Calculated properties

Formula & System & Functional & Remark & Result \\
\hline
added nitrogen atom in amorphous Ta$_{50}$C$_{25}$N$_{25}$ & one cell, deepest site, nearby atoms: Ta (2.00, 2.11, 2.24, 2.35, 2.37 Å) & DFT-r2SCAN & a most stable site has a host atom moved to another place, and a lower one may have been missed; a learned potential made the glass & vibrational frequency ν$_{min}$ of N (lowest of 3 modes, fixed host) 383 cm^-1; vibrational wavenumber of N in the frozen host (intermediate of three modes) 495 cm^-1; highest of the three N vibrational frequencies with host atoms fixed 708 cm^-1 \\
N incorporated interstitially just under the mixed Al–Ru termination of RuAl(110) & 1.3 N atoms/nm², lowest-energy site within 2.15 Å below the surface & rev-vdW-DF2 & - & vibrational wavenumber of N in the frozen host (lowest of its three modes) 400 cm^-1; N local vibrational mode (LVM) frequency, middle of three, host frozen 457 cm^-1; highest of the three vibrational frequencies of N (host atoms fixed) 616 cm^-1 \\